Computed values

compound & space group & theory & mixing energy relative to Cu₂TeBr₆ and Cu₂TeI₆ in the R3̄ structure [meV atom⁻¹] \\
\hline
triclinic Cu₂TeI₅Br & P1 & vdW-DF2 & 2.140 \\